First-principles data

Q: What does PBE+D3(BJ) give for a neutral S-on-W antisite (S_W) (site 4 of 4) in monoclinic ordered WSe₁.₂₅S₀.₇₅ (Cm, no. 8) (pure-element reservoirs, 24-atom supercell)?
A: The defect formation enthalpy ΔHf is 4.95 eV.

Q: What does MACE-MPA-0 (machine-learned potential) give for a neutral Bi-on-Ga antisite (next to 3 Bi and 1 P) in InGa2P2Bi (P3m1) (24-atom cell, from the pure elements)?
A: The defect formation enthalpy ΔHf is 1.11 eV.

Q: What does WC give for the neutral P vacancy (V_P) in hexagonal CuCaP (P6₃/mmc, no. 194) (pure-element reservoirs, 24-atom supercell) (remark: doubtful: it includes the strain energy of another functional's geometry)?
A: The defect formation enthalpy ΔHf is 4.17 eV.

Q: What does PET-OMat-S (machine-learned potential) give for the neutral In vacancy (V_In) (4-fold site) in monoclinic AlInO₃ (Cm, no. 8) (pure-element reservoirs, 30-atom supercell)?
A: The defect formation enthalpy ΔHf is 7.00 eV.

Task: estimate the SevenNet-l3i5+D3(BJ) (machine-learned potential) result for a neutral Ga-on-Al antisite (Ga_Al) in rhombohedral AlGaO₃ (R3̄, no. 148) (pure-element reservoirs, 40-atom supercell).
Answer: defect formation enthalpy ΔHf 3.07 eV

Task: estimate the WC result for a neutral P-on-Ga antisite (next to 1 As and 3 P) in CuPt-ordered Ga2PAs (R3m) (28-atom cell, from the pure elements).
Answer: defect formation enthalpy ΔHf 2.51 eV

Q: What does DFT-LDA give for a neutral Ta interstitial in TaNbS2F4 (P4/mmm) (32-atom cell, from the pure elements) (remark: doubtful: it includes the strain energy of another functional's geometry)?
A: The defect formation enthalpy ΔHf is 1.61 eV.

Q: What does SevenNet-l3i5 (machine-learned potential) give for the neutral Si vacancy (V_Si) (site 1 of 2) in tetragonal ordered Ge₀.₅Si₂.₅N₄ (I4̄, no. 82) (pure-element reservoirs, 28-atom supercell)?
A: The defect formation enthalpy ΔHf is 9.84 eV.

Q: What does DFT-LDA give for a neutral P-on-N antisite (P_N) in orthorhombic Mg₃NP (Pnma, no. 62) (pure-element reservoirs, 40-atom supercell) (remark: doubtful: it includes the strain energy of another functional's geometry)?
A: The defect formation enthalpy ΔHf is 3.43 eV.

Task: estimate the r2SCAN meta-GGA result for the neutral C vacancy (V_C) in rhombohedral MoTiC₂ (R3̄m, no. 166) (pure-element reservoirs, 28-atom supercell).
Answer: defect formation enthalpy ΔHf -0.11 eV

Q: What does DFT-LDA give for a neutral H interstitial in GeSi2 (Imm2) (30-atom cell, Si-rich) (remark: doubtful: it includes the strain energy of another functional's geometry)?
A: The defect formation enthalpy ΔHf is 1.23 eV.

Q: What does DFT-LDA give for the neutral Ge vacancy (V_Ge) (site 3 of 3) in triclinic CaGe₂O₅ (pure-element reservoirs, 32-atom supercell) (remark: doubtful: it includes the strain energy of another functional's geometry)?
A: The defect formation enthalpy ΔHf is 12.09 eV.

Q: What does r2SCAN meta-GGA give for the neutral Ba vacancy (V_Ba) in cubic ordered BaZr₀.₅Ti₀.₅O₃ (Fm3̄m, no. 225) (pure-element reservoirs, 40-atom supercell)?
A: The defect formation enthalpy ΔHf is 9.67 eV.

Q: What does vdW-DF-cx give for a neutral Co-on-Ge antisite (Co_Ge) (next to 3 Co and 6 Ti) in trigonal Co₃Ti₃Ge₂Si (P3, no. 143) (pure-element reservoirs, 27-atom supercell) (remark: doubtful: it includes the strain energy of another functional's geometry)?
A: The defect formation enthalpy ΔHf is 1.52 eV.

Q: What does PET-OMat-S+D3(BJ) (machine-learned potential) give for a neutral In-on-P antisite (In_P) (next to 3 Al and 1 In) in rhombohedral ordered In₀.₇₅Al₀.₂₅P₀.₅Sb₀.₅ (R3m, no. 160) (pure-element reservoirs, 32-atom supercell)?
A: The defect formation enthalpy ΔHf is 1.75 eV.

Task: estimate the PBE+D3(BJ) result for the neutral Ti vacancy (V_Ti) in 1T-titanium diselenide (27-atom cell, Ti-rich growth conditions).
Answer: defect formation enthalpy ΔHf 5.48 eV

Q: What does SevenNet-l3i5 (machine-learned potential) give for the neutral Sn vacancy (V_Sn) in hexagonal ordered Sn₀.₅Ge₀.₅ (P6₃mc, no. 186) (36-atom cell, Ge-rich growth conditions)?
A: The defect formation enthalpy ΔHf is 1.41 eV.

Task: estimate the DFT-LDA result for the neutral Ta vacancy (V_Ta) (site 1 of 4) in monoclinic NbTa₅N₆ (Cm, no. 8) (pure-element reservoirs, 24-atom supercell) (remark: doubtful: it includes the strain energy of another functional's geometry).
Answer: defect formation enthalpy ΔHf 5.77 eV

Task: estimate the PET-OMat-S+D3(BJ) (machine-learned potential) result for the neutral Na vacancy (V_Na) in ilmenite sodium niobate (pure-element reservoirs, 40-atom supercell).
Answer: defect formation enthalpy ΔHf 4.12 eV

Q: What does DFT (PBEsol) give for the neutral Si vacancy (V_Si) (site 2 of 11) in monoclinic Si₁₁C (Cm, no. 8) (36-atom cell, Si-rich growth conditions)?
A: The defect formation enthalpy ΔHf is 2.46 eV.

Task: estimate the SevenNet-l3i5+D3(BJ) (machine-learned potential) result for a neutral Se-on-Ti antisite (Se_Ti) in trigonal SnTiSe₄ (P3m1, no. 156) (pure-element reservoirs, 24-atom supercell).
Answer: defect formation enthalpy ΔHf 3.67 eV

Q: What does AM05 give for a neutral Ti-on-Si antisite (Ti_Si) (site 3 of 4) in orthorhombic ordered Hf₀.₅Ti₀.₅Si₂ (Amm2, no. 38) (pure-element reservoirs, 30-atom supercell) (remark: doubtful: it includes the strain energy of another functional's geometry)?
A: The defect formation enthalpy ΔHf is 1.35 eV.

Q: What does DFT (PBE) give for the neutral Al vacancy (V_Al) (site 4 of 4) in monoclinic Al₄N₃P (Pm, no. 6) (biaxially strained by +1.5% in the (001) plane (ordered-cell indices), supercell of 32 atoms, chemical potentials of the pure elements)?
A: The defect formation enthalpy ΔHf is 6.16 eV.

Q: What does DFT (PBEsol) give for a neutral Pb-on-Te antisite (Pb_Te) in monoclinic ordered PbSe₀.₆Te₀.₄ (C2/m, no. 12) (pure-element reservoirs, 30-atom supercell)?
A: The defect formation enthalpy ΔHf is 2.25 eV.

Task: estimate the DFT (PBEsol) result for the neutral Au vacancy (V_Au) in fluorite-type Ga₂Au (24-atom cell, Ga-rich growth conditions).
Answer: defect formation enthalpy ΔHf 0.83 eV

Task: estimate the SevenNet-0 (machine-learned potential) result for the neutral Ni vacancy (V_Ni) (site 2 of 5) in monoclinic Ni₇Co₂Mn₃ (P2/m, no. 10) (pure-element reservoirs, 24-atom supercell).
Answer: defect formation enthalpy ΔHf 1.13 eV

Q: What does r2SCAN+D3(BJ) give for a neutral Hg vacancy in β-HgS (F-43m) (32-atom cell, Hg-rich) (remark: doubtful: it includes the strain energy of another functional's geometry)?
A: The defect formation enthalpy ΔHf is 2.25 eV.

Task: estimate the DFT (PBE) result for a neutral Hf vacancy in HfTa2NbC4 (Cmmm) (32-atom cell, from the pure elements).
Answer: defect formation enthalpy ΔHf 5.40 eV

Task: estimate the PET-MAD-S 1.6 (machine-learned potential) result for the neutral Ag vacancy (V_Ag) in cubic PbAg (Pm3̄m, no. 221) (32-atom cell, Ag-rich growth conditions).
Answer: defect formation enthalpy ΔHf -0.45 eV

Task: estimate the r2SCAN+rVV10 result for a neutral S-on-Sn antisite in Sr2SnS4 (Ama2) (28-atom cell, from the pure elements) (remark: doubtful: it includes the strain energy of another functional's geometry).
Answer: defect formation enthalpy ΔHf 3.44 eV

Q: What does r2SCAN meta-GGA give for the neutral C vacancy (V_C) in trigonal Si₃CGe₂ (P3m1, no. 156) (pure-element reservoirs, 24-atom supercell) (remark: doubtful: it includes the strain energy of another functional's geometry)?
A: The defect formation enthalpy ΔHf is -0.78 eV.

Task: estimate the MACE-MPA-0+D3(BJ) (machine-learned potential) result for a neutral Al vacancy (next to 2 As and 2 P) in GaAl2PAs2 (Cm) (36-atom cell, from the pure elements).
Answer: defect formation enthalpy ΔHf 3.49 eV